DFT results

Formula, System, Method, Remark, Result
silicon, "defect pair of a substitutional B dopant and a substitutional Pt dopant, lowest formation energy configuration for each q", HSE, -, lowest principal value of the elastic dipole (positive if it expands the crystal) (charge 0) -15.2 eV; middle principal value of the elastic dipole (positive if it expands the crystal) (charge 0) -15.2 eV; highest principal value of the elastic dipole (positive if it expands the crystal) (charge 0) -7.4 eV
4H-silicon carbide, "defect pair of Al at the Si position and a native C interstitial, lowest formation energy configuration for each q", DD-r2SCAN, not checked against measurements, "lowest principal value of the elastic dipole (positive if it expands the crystal) (charge +1, Fermi level at the valence band top) 14.6 eV; middle principal value of the elastic dipole (positive if it expands the crystal) (charge +1, Fermi level at the valence band top) 18.6 eV; highest principal value of the elastic dipole (positive if it expands the crystal) (charge +1, Fermi level at the valence band top) 28.0 eV"